Computed values

## a single Mo adatom at a B step (with a triangular microfacet) of Ru(0001)
RPBE results
remark: the same calculation in r2SCAN+rVV10 missed its lab check on barriers
hopping barrier on the upper terrace: 0.542 eV
hopping barrier along the step's foot: 0.689 eV
barrier for descending the step by a hop, from its upper edge: 0.837 eV
Ehrlich-Schwoebel barrier by a hop (descent saddle less terrace saddle): 0.509 eV
barrier for descending the step by exchange, from its upper edge: 0.475 eV
Ehrlich-Schwoebel barrier by exchange (descent saddle less terrace saddle): 0.146 eV

## individual Ru adatom at the Rh(111) B-step with triangular microfacets
PBEsol results
remark: the same calculation in r2SCAN+rVV10 missed its lab check on barriers; the adatom is metastable, as it's lower once it enters or rearranges the surface; functionals disagree on its spin
hopping barrier on the upper terrace: 0.251 eV
hopping barrier along the step's foot: 0.642 eV
barrier for descending the step by a hop, from its upper edge: 0.421 eV
Ehrlich-Schwoebel barrier by a hop (descent saddle less terrace saddle): 0.485 eV
barrier for descending the step by exchange, from its upper edge: 0.088 eV
Ehrlich-Schwoebel barrier by exchange (descent saddle less terrace saddle): 0.151 eV

## lone copper adatom at a close-packed step on Cu(100) whose edge has zinc in every second site
PBEsol results
remark: the same calculation in r2SCAN+rVV10 missed its lab check on barriers; the added element's arrangement is assumed
hopping barrier on the upper terrace: 0.633 eV
hopping barrier along the step's foot: 0.408 eV
barrier for descending the step by a hop, from its upper edge: 0.878 eV
Ehrlich-Schwoebel barrier by a hop (descent saddle less terrace saddle): 0.341 eV
barrier for descending the step by exchange, from its upper edge: 0.403 eV
Ehrlich-Schwoebel barrier by exchange (descent saddle less terrace saddle): -0.134 eV

## single Ru adatom at an A step (with a square microfacet) of Co(0001)
r²SCAN+rVV10 results
remark: this method missed its lab check on barriers
hopping barrier on the upper terrace: 0.033 eV
hopping barrier along the step's foot: 0.168 eV
barrier for descending the step by a hop, from its upper edge: 1.094 eV
Ehrlich-Schwoebel barrier by a hop (descent saddle less terrace saddle): 1.173 eV
barrier for descending the step by exchange, from its upper edge: 0.183 eV
Ehrlich-Schwoebel barrier by exchange (descent saddle less terrace saddle): 0.261 eV

## individual Mo adatom at the Ir(111) B-step with triangular microfacets
PBEsol results
remark: the same calculation in r2SCAN+rVV10 missed its lab check on barriers
hopping barrier on the upper terrace: 0.584 eV
hopping barrier along the step's foot: 0.852 eV
barrier for descending the step by a hop, from its upper edge: 0.557 eV
Ehrlich-Schwoebel barrier by a hop (descent saddle less terrace saddle): 0.112 eV
barrier for descending the step by exchange, from its upper edge: 0.361 eV
Ehrlich-Schwoebel barrier by exchange (descent saddle less terrace saddle): -0.083 eV

## isolated Ni adatom at a close-packed step edge of Mo(110)
RPBE results
remark: the same calculation in r2SCAN+rVV10 missed its lab check on barriers
hopping barrier on the upper terrace: 0.404 eV
hopping barrier along the step's foot: 0.439 eV
barrier for descending the step by exchange, from its upper edge: 0.950 eV
Ehrlich-Schwoebel barrier by exchange (descent saddle less terrace saddle): 0.704 eV

## a single Ru adatom at a close-packed step of W(110)
PBEsol results
remark: the same calculation in r2SCAN+rVV10 missed its lab check on barriers
hopping barrier on the upper terrace: 0.956 eV
hopping barrier along the step's foot: 0.706 eV
barrier for descending the step by a hop, from its upper edge: 1.615 eV
Ehrlich-Schwoebel barrier by a hop (descent saddle less terrace saddle): 0.997 eV
barrier for descending the step by exchange, from its upper edge: 1.509 eV
Ehrlich-Schwoebel barrier by exchange (descent saddle less terrace saddle): 0.892 eV

## single Al adatom at a step running parallel to the close-packed rows of Al(100)
PBEsol results
remark: the same calculation in r2SCAN+rVV10 missed its lab check on barriers
hopping barrier on the upper terrace: 0.576 eV
hopping barrier along the step's foot: 0.275 eV
barrier for descending the step by a hop, from its upper edge: 0.781 eV
Ehrlich-Schwoebel barrier by a hop (descent saddle less terrace saddle): 0.216 eV
barrier for descending the step by exchange, from its upper edge: 0.325 eV
Ehrlich-Schwoebel barrier by exchange (descent saddle less terrace saddle): -0.240 eV

## a single Os adatom at an A step (with a square microfacet) of Os(0001)
r²SCAN+rVV10 results
remark: this method missed its lab check on barriers
hopping barrier on the upper terrace: 0.847 eV
hopping barrier along the step's foot: 1.670 eV
barrier for descending the step by exchange, from its upper edge: 0.921 eV
Ehrlich-Schwoebel barrier by exchange (descent saddle less terrace saddle): -0.206 eV

## single Ni adatom at a B-type step on Ni(111)
r²SCAN+rVV10 results
remark: this method missed its lab check on barriers
hopping barrier on the upper terrace: 0.084 eV
hopping barrier along the step's foot: 0.413 eV
barrier for descending the step by a hop, from its upper edge: 0.704 eV
Ehrlich-Schwoebel barrier by a hop (descent saddle less terrace saddle): 0.589 eV
barrier for descending the step by exchange, from its upper edge: 0.325 eV
Ehrlich-Schwoebel barrier by exchange (descent saddle less terrace saddle): 0.210 eV